First-principles data

Zn2AgMg [Fm-3m], at 4 GPa | PW91 | DOS within ~0.2 eV of EF: 0.229 states/eV per atom | average Fermi velocity: 12.81 10⁵ m/s
B2 AlNi, +1% equibiaxial strain in (001) | r2SCAN (remark: without LO-TO splitting) | highest optical phonon frequency at Γ: 309 cm^-1
Al2RhCo [P4/mmm] | PBEsol | cell volume per atom: 12.3 Å³/atom
Be12Pt [I4/mmm], +2.25% uniaxial strain along [001] | r2SCAN | DOS within ~0.4 eV of EF: 0.144 states/eV per atom | total energy per atom referenced to zero strain: 4.151 meV per atom | longitudinal stress in uniaxial tension (+) or compression (−): 6.767 GPa
MnCr3Si4 [R3], -1.6% equibiaxial strain in (0001) | MACE-MPA-0 (machine-learned potential) | total energy per atom referenced to zero strain: 7.188 meV per atom | average in-plane stress (tensile positive): -5.856 GPa
Sn2GeSi2 [Imm2] | r2SCAN | calculated VBM–CBM gap: 0.00 eV
BaTiO3 [C2221], +1.5% uniaxial strain along [001], other dimensions held | WC | calculated minimum direct band gap: 2.215 eV [lab value: unstrained BaTiO3 (tetragonal, P4mm): smallest direct gap 3.05 eV (single crystal, 298 K, from k^2 extrapolation, optical absorption edge)]
HgZrTa2O8 [Cm] | PBEsol (remark: doubtful) | harmonic mean of the directional hole effective masses: 2.152 mₑ
GeSi3 [R3m], -2% equibiaxial strain in (0001) | GFN1-xTB (tight binding) | lowest ω_opt(Γ) (< 0 if imaginary): 77.63 cm^-1
Ta2O5 [I4/mmm], at 4.5 GPa | PBEsol | calculated VBM–CBM gap: 1.66 eV [lab value: Ta2O5 (phase not stated) at ambient pressure: band gap 4.0 eV]
AgSbV2O6 [R3] | TPSS | total magnetic moment per atom: 0.20 μ_B/atom
tetragonal TiPbO3 [P4mm] | PBEsol (remark: doubtful) | c lattice constant: 4.189 Å [lab value: a = 3.896, c = 4.136 Å (tetragonal perovskite type)]